Hf2Nb4CN5 (P3m1, no. 156), neutral nitrogen vacancy defect (site 4 of 5), 48-atom cell
functional: GGA-PBEsol
DOS near E_F (about ±0.4 eV): 0.380 states/eV per atom

Pt5S5Se3Te2 (P3m1), neutral Se-on-Te antisite (site 2 of 2), 45-atom cell
functional: rev-vdW-DF2
DOS near E_F (about ±0.4 eV): 0.271 states/eV per atom

ScV2AlO6 (R3, no. 146)
functional: r2SCAN+rVV10
remark: doubtful: the run may have ended in a false, metastable or unconverged electronic or spin state
DOS near E_F (about ±0.4 eV): 0.387 states/eV per atom
largest on-site spin moment: 1.674 Bohr magnetons

TiAl7 (C2/m, no. 12), neutral aluminum vacancy defect (site 4 of 4), 32-atom cell
functional: SCAN+rVV10
DOS near E_F (about ±0.4 eV): 0.494 states/eV per atom